Computed values

LaPtBiO₆ (P312) by DFT-PBEsol → C33 141.3 GPa, C44 56.81 GPa, Poisson's ratio (Hill) 0.338, longitudinal acoustic velocity (polycrystalline average) 4.910 km s⁻¹, polycrystalline transverse sound velocity 2.428 km s⁻¹, elastic-constant Debye temperature TD 332.9 K